DFT results

We ran rev-vdW-DF2 on carbon dioxide phase I (pressurized to 1 GPa) and found that its electron effective mass is 0.74 electron masses.
We ran HSE06+D3(BJ) on C6H16Al2Cl4N2 (P-1) (at 0.5 GPa) and found that its electron effective mass is 0.97 electron masses.
We ran TASK on CsLiTeBr4Cl2 (C2) (pressurized to 2 GPa) and found that its electron effective mass is 1.53 electron masses.
We ran GGA-PBEsol on Mg2SiO4 (I-42d) and found that its electron effective mass is 0.40 electron masses.
When C2H4P4 (Cc) (pressurized to 1.5 GPa) is calculated with LDA, the electron effective mass is 0.91 electron masses.
When ZnCdH4F8 (F222) is calculated with GGA-PBEsol, the electron effective mass is 0.47 electron masses.
We ran GGA-PBEsol on Ag2CaGeS2Se2 (Fmm2) and found that its electron effective mass is 0.17 electron masses.
When C6H14N4O6 (P21/c) (+1.5% biaxial strain in the (100) plane) is calculated with rVV10 (remark: doubtful), the electron effective mass is 7.06 electron masses.
When Pb2Zn5S5Se2 (R3m) (lattice parameters set to Cd2Zn5S5Se2 values) is calculated with GGA-PBEsol, the electron effective mass is 0.55 electron masses.
When Se2S (P21) is calculated with r²SCAN+D3(BJ) (remark: doubtful), the electron effective mass is 0.47 electron masses.
When PSeCl (P21/m) is calculated with r²SCAN+D3(BJ) (remark: doubtful: it relaxed to a cell whose proportions differ from the given one's by over 8%), the electron effective mass is 0.34 electron masses.
We ran GGA-PBEsol on barium platinate (P6322) (remark: doubtful) and found that its electron effective mass is 2.09 electron masses.
When Sr2SnZr3O9 (P4/mmm) is calculated with r²SCAN, the electron effective mass is 0.86 electron masses.
We ran r²SCAN+D3(BJ) on C4H6Cl10Si4 (P-1) (at 2 GPa) and found that its electron effective mass is 1.79 electron masses.
We ran GGA-PBEsol on CsRbNaYCl6 (F-43m) and found that its electron effective mass is 1.38 electron masses.
When BaSrPb4O6 (Amm2) (on the lattice of BaSrSn4O6) is calculated with TASK, the electron effective mass is 0.35 electron masses.